Calculated properties

Within DFT (PBE), the (101̄0) CdSn₂Te₃ surface [P3̄m1] (15.5 Å thick layer) is found to have an electron affinity χ of 4.21 eV. Within DFT (PBE), Mo₄FeCoB₄ [P4/m] is found to have an average DOS within approximately ±0.4 eV of the Fermi level of 0.633 states/eV per atom, a spin polarisation of the electronic states near the Fermi level of -10.31 % and a highest spin moment of any atom of 1.818 μB. Within r²SCAN+D4, a 2D sheet of In₄TeSeS₂ [Pm] (1 monolayer) is found to have a me* of 0.23 m_0. Au₂CuSn₃ [P6̄m2] was studied in LAK, where its theoretical electronic band gap equals 0.00 eV.